compound & system & functional & remark & isotropic ⁶⁹Ga hyperfine coupling a [MHz] & axial ⁶⁹Ga hyperfine coupling b (A∥ = a + 2b) [MHz] \\
\hline
wurtzite GaN & complex formed by a Be dopant on a Ga site and a Ga monovacancy, charge -2, spin 1, about C1 symmetry, nucleus: Ga with 4 N at 1.92 to 1.99 Å, 3.74 Å from the atom with the most spin & r2SCAN on HSE06 geometries & the isotropic part lacks core polarization; in a test radical the isotropic part was over 25% off the all-electron value & -49.0 & 0.47 \\